crystal & space group & functional & atomic volume [Å³/atom] \\
\hline
Cu$_2$SrO$_2$ & I4$_1$/amd, No. 141 & PBE & 15.2 \\
Cs2Pb2BrCl5 & I4/mmm & MACE-MPA-0+D3(BJ) (machine-learned potential) & 37.6 \\
Ge2SnSiO8 & P1 & MACE-MPA-0 (machine-learned potential) & 17.0 \\
Al$_4$GeO$_8$ & C2/m, No. 12 & PBE & 10.2 \\